crystal	symmetry	theory	remark	total magnetic moment per atom [μB per atom]
LiCa₃Zr₃TaO₁₂	No. 4	r2SCAN	-	0.00
TiRhAs	Pnma	PBEsol	-	0.00
ZnZrCl₆	No. 163	r2SCAN+rVV10	-	0.00
YPb₃	No. 221	r2SCAN+rVV10	-	0.00
β-Bi₂O₃	-	r2SCANh	-	0.00
BiP5	P21	r2SCAN	-	0.00
ZrNb₅C₅	No. 12	r2SCAN	-	0.00
Fe₇Ga	No. 139	r2SCAN+rVV10	-	2.21
Bi	No. 229	r2SCAN+rVV10	-	0.00
UHf4N6	Cmcm	r2SCAN+rVV10	-	0.00
Zr5C4N	R-3m	r2SCAN	-	0.00
Li₉BaZn₃	No. 12	r2SCAN	the magnetic order is undecided	0.06